{"compound": "Co2NiSi6", "space_group": "I4/mmm", "system": "-2% uniaxial strain along [110]", "method": "DFT (PBE)", "electronic DOS in a window of about ±0.2 eV centered on the Fermi energy [states/eV per atom]": 0.257, "strain energy per atom [meV atom⁻¹]": 2.293, "axial stress under uniaxial loading (tensile positive) [GPa]": -2.732}
{"compound": "Ag-In compound AgIn", "space_group": "P4/mmm", "system": "+3.6% biaxial strain in the (001) plane", "method": "PW91", "electronic DOS in a window of about ±0.2 eV centered on the Fermi energy [states/eV per atom]": 0.353}
{"compound": "D03 triiron aluminide", "method": "DFT (PBE)", "electronic DOS in a window of about ±0.2 eV centered on the Fermi energy [states/eV per atom]": 0.889, "average electron speed at the Fermi level [10⁵ m/s]": 2.529, "spin polarization near EF [%]": -50.56, "maximum spin magnetic moment on a single atom [Bohr magnetons]": 2.369, "lab value": "ordered moment 2.18 μB (DO3, for Fe, 300 K, Fe_II site, spin moment, corrected to perfect atomic order)"}
{"compound": "Al2Mo", "space_group": "Fm-3m", "method": "DFT (PBEsol)", "electronic DOS in a window of about ±0.2 eV centered on the Fermi energy [states/eV per atom]": 1.144, "average electron speed at the Fermi level [10⁵ m/s]": 3.606, "spin polarization near EF [%]": -9.40}
{"compound": "tin magnesium selenide (SnMgSe2)", "space_group": "P4mm", "system": "at 3 GPa", "method": "PBE+D3(BJ)", "electronic DOS in a window of about ±0.2 eV centered on the Fermi energy [states/eV per atom]": 0.186, "average electron speed at the Fermi level [10⁵ m/s]": 5.091}
{"compound": "TiSSe", "space_group": "P63mc", "system": "on the lattice of MoSSe", "method": "DFT (PBEsol)", "electronic DOS in a window of about ±0.2 eV centered on the Fermi energy [states/eV per atom]": 0.409}
{"compound": "Ti-Mo compound TiMo", "space_group": "P4/mmm", "method": "revTPSS", "electronic DOS in a window of about ±0.2 eV centered on the Fermi energy [states/eV per atom]": 1.239, "average electron speed at the Fermi level [10⁵ m/s]": 4.120, "spin polarization near EF [%]": -5.69, "maximum spin magnetic moment on a single atom [Bohr magnetons]": 0.239}
{"compound": "GeSSe", "space_group": "P21/m", "method": "DFT-LDA", "remark": "doubtful", "electronic DOS in a window of about ±0.2 eV centered on the Fermi energy [states/eV per atom]": 0.154}
{"compound": "Be3AlPBi2", "space_group": "P-6m2", "system": "at 4 GPa", "method": "RPBE", "electronic DOS in a window of about ±0.2 eV centered on the Fermi energy [states/eV per atom]": 0.227}
{"compound": "potassium tungsten silver bromide (K2WAgBr6)", "space_group": "Fm-3m", "system": "at 1 GPa", "method": "DFT (PBEsol)", "electronic DOS in a window of about ±0.2 eV centered on the Fermi energy [states/eV per atom]": 1.131}
{"compound": "Si3Ge2", "space_group": "R-3m", "method": "rVV10", "electronic DOS in a window of about ±0.2 eV centered on the Fermi energy [states/eV per atom]": 0.428}
{"compound": "NiGe", "space_group": "F-43m", "method": "SCAN", "electronic DOS in a window of about ±0.2 eV centered on the Fermi energy [states/eV per atom]": 0.521, "average electron speed at the Fermi level [10⁵ m/s]": 7.951}
{"compound": "Hf2Ti2CN3", "space_group": "R-3m", "method": "DFT (PBE)", "electronic DOS in a window of about ±0.2 eV centered on the Fermi energy [states/eV per atom]": 0.323}
{"compound": "Ni-Cu-Al compound NiCu3Al4", "space_group": "Pmmm", "system": "+3.6% uniaxial strain along [100]", "method": "DFT (PBE)", "remark": "doubtful: the k-mesh, or the interpolation on it, may be too coarse", "electronic DOS in a window of about ±0.2 eV centered on the Fermi energy [states/eV per atom]": 0.205}
{"compound": "Mo2Ru2CP3", "space_group": "P3m1", "system": "+2.25% biaxial strain in the (0001) plane", "method": "DFT (PBE)", "electronic DOS in a window of about ±0.2 eV centered on the Fermi energy [states/eV per atom]": 0.629, "strain energy per atom [meV atom⁻¹]": 13.49, "average in-plane stress (tensile positive) [GPa]": 7.162}
{"compound": "Co3Fe", "space_group": "Pm-3m", "method": "DFT (PBEsol)", "electronic DOS in a window of about ±0.2 eV centered on the Fermi energy [states/eV per atom]": 1.043, "average electron speed at the Fermi level [10⁵ m/s]": 3.450, "spin polarization near EF [%]": -68.85, "maximum spin magnetic moment on a single atom [Bohr magnetons]": 2.633}